Calculated properties

gaseous GaI3 (name: gallium triiodide) was studied in binary-encounter-Bethe (BEB) theory on Hartree-Fock orbitals with an ωB97M-V threshold (remark: not checked against measurements), where its peak total electron-impact ionization cross section equals 17.7 Å² and its electron energy at the peak of the ionization cross section equals 56 eV.
Within r2SCAN + Landauer transport, an N guest atom in an interstitial hole of the asymmetric 70° (10 6̄ 4̄ 1)/(8 6̄ 2̄ 9̄) grain boundary of A3 (hcp) Ru (site ranked 118 of 130 from the most stable by a learned potential, 0.99 solute atoms per nm²) (remark: this method missed its lab check on pure metals' clean boundaries) is found to have a specific resistance added to the clean boundary's of 0.071 fΩ m², a specific resistance of 0.831 fΩ m², a mean electron reflection probability (incident from the (10 -6 -4 1) grain) of 54.0 %, a mean electron reflection probability (incident from the (8 -6 -2 -9) grain) of 59.5 % and a Landauer conductance per area of 0.6828 ×10¹⁵ S/m².